Calculations on an 8-layer stack of H-MoTe2 in AbA BcB CaC AbA BcB CaC AbA BcB stacking (sites lettered from the bottom, anions in capitals) with LDA (remark: not checked against measurements) yield an energy of the valence band top measured from the vacuum level above of -5.075 eV and a vacuum-aligned CBM (top-side vacuum reference) of -4.604 eV.

With HSE06 on r²SCAN+rVV10 geometries, we obtain for 3-layer MoS2 with AbA BcB CbC stacking (sites lettered from the bottom, anions in capitals) (remark: not checked against measurements) a vacuum-aligned VBM at Γ (upper-side vacuum) of -5.847 eV, a VBM weight on layer 1 from the bottom of 20 %, a VBM weight on layer 2 from the bottom of 59 %, a VBM weight on layer 3 from the bottom of 21 %, a conduction band minimum at K relative to the top vacuum level of -4.267 eV and a fraction of the CBM state localized on layer 1 from the bottom of 100 %.

With rev-vdW-DF2 with spin-orbit coupling, we obtain for a 5-layer stack of WS2 in AbA BcB CaC AcA BaB stacking (sites lettered from the bottom, anions in capitals) (remark: not checked against measurements) a vacuum-aligned VBM at Γ (upper-side vacuum) of -5.317 eV, a VBM weight on layer 1 from the bottom of 3 %, a VBM weight on layer 2 from the bottom of 19 %, a VBM weight on layer 3 from the bottom of 40 %, a VBM weight on layer 4 from the bottom of 32 % and a VBM weight on layer 5 from the bottom of 6 %.

With r²SCAN+rVV10, we obtain for an α-In2Se3-type monolayer of Ga2Se3 (at +1% biaxial strain, relaxed from a polar start, fourfold metal below and sixfold above) (remark: not checked against measurements) a valence-band maximum (VBM) aligned to the vacuum above the slab (at a fraction 0.33 of the Γ→M line) of -6.442 eV and an E_CBM at Γ w.r.t. the vacuum above the top surface of -5.054 eV.

With HSE06 on r²SCAN+rVV10 geometries, we obtain for a 3-layer-thick MoSe2 film with an AbA–CaC–AcA stacking pattern (sites lettered from the bottom, anions in capitals) (remark: not checked against measurements) a vacuum-aligned VBM at Γ (upper-side vacuum) of -5.473 eV, a VBM weight on layer 1 from the bottom of 25 %, a VBM weight on layer 2 from the bottom of 58 %, a VBM weight on layer 3 from the bottom of 17 %, a conduction band edge E_c at 0.56 of the Γ–K distance from the zone center, relative to the vacuum level on the upper side of -3.861 eV and a fraction of the CBM state localized on layer 1 from the bottom of 17 %.

With LDA, we obtain for an antiparallel SnS2 homobilayer with the stacking sequence AbC AcB (under a vertical pressure of 4 GPa, sites lettered from the bottom, anions in capitals) (remark: not checked against measurements) an energy of the valence band top measured from the vacuum level above of -6.553 eV and a vacuum-aligned CBM (top-side vacuum reference) of -5.456 eV.

With rev-vdW-DF2, we obtain for a bilayer of α-In2Se3-type Ga2S3 (fourfold side down) in AbBcA BcCaB stacking (sites lettered from the bottom, anions in capitals) (remark: not checked against measurements) an energy of the valence band top measured from the vacuum level above of -6.959 eV and a vacuum-aligned CBM (top-side vacuum reference) of -6.614 eV.

Calculations on a single GaSe sheet on a polar monolayer Ga2Se3 substrate of the α-In2Se3 structure type (1×1 on 1×1 cells, the polar layer strained to fit, the polar layer's dipole towards GaSe, which lies on its fourfold side) with r²SCAN+rVV10 (remark: not checked against measurements) yield a valence-band maximum (VBM) aligned to the vacuum above the slab (at a fraction 0.28 of the Γ→M line) of -5.030 eV, a VBM weight on layer 1 from the bottom of 100 %, a VBM weight on layer 2 from the bottom of 0.00 %, an E_CBM at Γ w.r.t. the vacuum above the top surface of -3.707 eV, a fraction of the CBM state localized on layer 1 from the bottom of 44 % and a fraction of the CBM state localized on layer 2 from the bottom of 56 %.

With HSE06 on r²SCAN+rVV10 geometries, we obtain for a bilayer of α-In2Se3-type In2S3 (fourfold side down) on α-In2Se3-type In2S3 (fourfold side up) in AcBbA CbBaC stacking (sites lettered from the bottom, anions in capitals) (remark: not checked against measurements; a layer's own planes slip at some shifts, so it may keep its form only by symmetry) a valence-band maximum (VBM) aligned to the vacuum above the slab (at a fraction 0.25 of the Γ→M line) of -7.745 eV, a VBM weight on layer 1 from the bottom of 50 %, a VBM weight on layer 2 from the bottom of 50 %, an E_CBM at Γ w.r.t. the vacuum above the top surface of -5.906 eV, a fraction of the CBM state localized on layer 1 from the bottom of 50 % and a fraction of the CBM state localized on layer 2 from the bottom of 50 %.

Calculations on a bilayer of WSSe (Se-W-S from the bottom) on MoSSe (S-Mo-Se from the bottom) in AbA CbC stacking (sites lettered from the bottom, anions in capitals, strained to a common lattice) with rev-vdW-DF2 (remark: not checked against measurements) yield an energy of the valence band top measured from the vacuum level above of -5.979 eV and a vacuum-aligned CBM (top-side vacuum reference) of -4.600 eV.

Calculations on monolayer PtSe2 on a polar monolayer of α-In2Se3-type Ga2S3 (1×1 on 1×1 cells, the polar layer strained to fit, the polar layer's dipole towards PtSe2, which lies on its fourfold side) with rev-vdW-DF2 (remark: not checked against measurements) yield an energy of the valence band top measured from the vacuum level above of -5.819 eV and a vacuum-aligned CBM (top-side vacuum reference) of -4.521 eV.

Calculations on a 3-layer stack of GaSe in AbbA CaaC AbbA stacking (sites lettered from the bottom, anions in capitals) with LDA (remark: not checked against measurements) yield an energy of the valence band top measured from the vacuum level above of -5.433 eV and a vacuum-aligned CBM (top-side vacuum reference) of -4.106 eV.